Simulation summary

Task: estimate the harmonic transition-state theory on rev-vdW-DF2 result for the ligand-dissociation step Ru(cyclo[CCHCHCHCHCH])* ⟶ Ru* + cyclo[CCHCHCHCHCH]* at the Ru(0001) surface (remark: this method missed its lab check on barriers).
Answer: log10 of the forward rate constant in s⁻¹ at 200 °C 9.3, log10 of the forward rate constant in s⁻¹ at 300 °C 9.9, log10 of the forward rate constant in s⁻¹ at 400 °C 10.4 and log10 k$_{b}$ (s⁻¹ per site, unit coverages) at 300 °C 10.2

Q: What does harmonic transition-state theory on r²SCAN+rVV10//rev-vdW-DF2 give for the reaction Rh(acac)(CO)2* + O* → Rh(CO)2* + CH3C(O)2CHC(CH3)O* on Rh(111) precovered with 7.6 O per nm² (1.57 nm² cell, acac: acetylacetonate) (remark: the same calculation in rev-vdW-DF2 missed its lab check on clean surfaces' barriers; the layer rearranges into a higher form than its reference, and a lower one may exist; the search may have missed a lower arrangement of the layer; the barrier may be too low, as DFT didn't follow the whole path; DFT didn't follow the whole path; the slab's lower magnetic state isn't used; may be too fast, as any rise to the separated fragments isn't counted)?
A: The log10(k$_{f}$/s⁻¹) at 200 °C, per site at unit coverages is -10.7, the log10(k$_{f}$/s⁻¹) at 300 °C, per site at unit coverages is -6.5 and the log10(k$_{f}$/s⁻¹) at 400 °C, per site at unit coverages is -3.5.

Task: estimate the harmonic transition-state theory on optB88-vdW//rev-vdW-DF2 result for the IrF$_{6}$* + B* → IrF$_{5}$* + BF* step on the (211) surface of Ir (remark: the same calculation in rev-vdW-DF2 missed its lab check on barriers).
Answer: log10(k$_{f}$/s⁻¹) at 200 °C, per site at unit coverages 3.8, log10(k$_{f}$/s⁻¹) at 300 °C, per site at unit coverages 5.3, log10(k$_{f}$/s⁻¹) at 400 °C, per site at unit coverages 6.4 and log10 k$_{b}$ (s⁻¹ per site, unit coverages) at 300 °C -16.8

Q: What does harmonic transition-state theory on optB88-vdW//rev-vdW-DF2 give for the MoO$_{2}$Cl$_{2}$* + B* → MoO$_{2}$Cl* + BCl* step on the (111) surface of Mo (remark: the same calculation in rev-vdW-DF2 missed its lab check on barriers; the barrier may be too low, as DFT didn't follow the whole path)?
A: The log10(k$_{f}$/s⁻¹) at 200 °C, per site at unit coverages is 4.0, the log10(k$_{f}$/s⁻¹) at 300 °C, per site at unit coverages is 5.6, the log10(k$_{f}$/s⁻¹) at 400 °C, per site at unit coverages is 6.6 and the log10 k$_{b}$ (s⁻¹ per site, unit coverages) at 300 °C is 6.9.

Task: estimate the harmonic transition-state theory on rev-vdW-DF2 result for the reaction CH3CHC* → CH2CHC* + H* on Si-terminated TaSi2(10-12) (remark: this method missed its lab check on barriers).
Answer: log10 of the forward rate constant in s⁻¹ at 200 °C 3.6, log10 of the forward rate constant in s⁻¹ at 300 °C 5.2 and log10 of the forward rate constant in s⁻¹ at 400 °C 6.3

Q: What does harmonic transition-state theory on optB88-vdW//rev-vdW-DF2 give for the reaction COH* → CO* + H* on Si-terminated tetragonal MoSi2(112) (remark: the same calculation in rev-vdW-DF2 missed its lab check on barriers)?
A: The log10 of the forward rate constant in s⁻¹ at 200 °C is 5.6, the log10 of the forward rate constant in s⁻¹ at 300 °C is 6.9, the log10 of the forward rate constant in s⁻¹ at 400 °C is 7.8 and the log10 k$_{b}$ (s⁻¹ per site, unit coverages) at 300 °C is 1.4.

Q: What does harmonic transition-state theory on rev-vdW-DF2 give for the elementary step *TiI₃ → *TiI₂ + *I on the Si/Ti-terminated (131) facet of TiSi₂ (C54 structure, a < b < c) (remark: this method missed its lab check on barriers)?
A: The log10 of the forward rate constant in s⁻¹ at 200 °C is 10.8, the log10 of the forward rate constant in s⁻¹ at 300 °C is 11.1, the log10 of the forward rate constant in s⁻¹ at 400 °C is 11.4 and the log10 k$_{b}$ (s⁻¹ per site, unit coverages) at 300 °C is 8.9.